Computed values

[AM05] CaTiIrGa (F-43m): directional harmonic mean hole mass ⟨1/m_h*⟩⁻¹ = 1.047 m_0
[rVV10] MgHgTe2 (I-42d): directional harmonic mean hole mass ⟨1/m_h*⟩⁻¹ = 0.173 m_0
[HISS] Mg1 Se2 Zr1 (P6_3/mmc, no. 194) (remark: doubtful): directional harmonic mean hole mass ⟨1/m_h*⟩⁻¹ = 0.325 m_0
[HSE06] Ba1 S3 Se3 Ta2 (Cm, no. 8) (remark: doubtful): directional harmonic mean hole mass ⟨1/m_h*⟩⁻¹ = 0.825 m_0
[r2SCAN-L] Na2 P2 Th1 (P-3m1, no. 164) (remark: doubtful): directional harmonic mean hole mass ⟨1/m_h*⟩⁻¹ = 1.242 m_0
[r2SCAN+rVV10] Cl1 Cr2 I1 Se2 (Pmm2, no. 25): directional harmonic mean hole mass ⟨1/m_h*⟩⁻¹ = 0.394 m_0, highest spin magnetic moment among all atomic sites = 3.014 μ_B
[rSCAN] Bi1 Ga2 O6 Sb1 (Cm, no. 8): directional harmonic mean hole mass ⟨1/m_h*⟩⁻¹ = 1.295 m_0
[rVV10] Cl1 H2 La1 (R-3m, no. 166), 2D form, 2 layers thick: directional harmonic mean hole mass ⟨1/m_h*⟩⁻¹ = 0.377 m_0